SrRhGe₃ in I4mm, P = 5 GPa by PBEsol => mean atomic volume 19 Å³ per atom
Rb₂NaAsBr₂Cl₄ in I4/mmm, lattice fixed to that of Cs₂NaAsBr₂Cl₄ by PBEsol => lowest ω_opt(Γ) (< 0 if imaginary) -45.13 1/cm, average high-frequency dielectric constant 3.385, long-wavelength index of refraction (isotropic average) 1.840, linear birefringence (e-ray index minus o-ray index) 0.089
GaAlN2 in P4/nmm by mBJ => theoretical minimum direct band gap 3.798 eV
MoRhCu in Imm2 by PET-OMat-S (machine-learned potential) => lowest ω_opt(Γ) (< 0 if imaginary) 140.9 1/cm